compound; system; theory; remark; result
a-InGaZnO (In:Ga:Zn = 10:1:1) with one O atom replaced by Cl; at an O site originally bonded to In at 2.08 Å, Zn at 2.09 Å, In at 2.11 Å, In at 2.52 Å, Fermi level at the conduction band minimum, against ½Cl2 and ½O2; HSE06 (relaxed in HSE06); "a learned potential made the glass; not checked against measurements; one site in one model; may include the glass's own relaxation; includes a lasting rearrangement of the glass"; formation energy in charge state -1 3.79 eV
regular In-O bonding site near the all-amorphous interface of Al2O3 on InGaZn4O7; 2.0 Å into the amorphous InGaZn4O7 from interface 2, total charge 0, reaction: In-O + H2 → In-H + H-O; r²SCAN+rVV10; "one path at one site in one model; not checked against measurements"; "ΔE_IS vs. neutral site + H2(g) 0.39 eV; E_TS relative to neutral site + H2(g) 1.20 eV; energy of the reaction-path end point relative to the neutral site and H2 at infinite separation 0.72 eV"
the gas-phase dissociative ionization e⁻ + GaMe(OH)2 → GaMe(OH)⁺ + OH + 2 e⁻; -; CCSD(T)//ωB97X-D3(BJ); not checked against measurements; 0 K thermochemical threshold energy 11.32 eV
the aqueous cleavage of the In-O bond of In(OH)2(H2O)-OIn(OH)2(H2O) (a cluster model of In2O3) by HF2⁻; 3 further explicit waters, etchant at 1 mol/L, a path on which the metal first binds the new group; ωB97M-V/SMD//B3LYP-D4; "this method missed its lab check; the metal has fewer neighbors than in many solids, so may react far more easily than its film; the metal may hold too few waters; ωB97M-V's barriers on metals are below measured ones; forms with a further bridge, which can be much lower, were left out"; "Δ‡G at 25 °C (greatest increase from the reactants or any preceding local minimum) 35.0 kJ/mol; log10 of the Eyring rate constant per bond (s⁻¹) at 25 °C and 1 M etchant 6.7"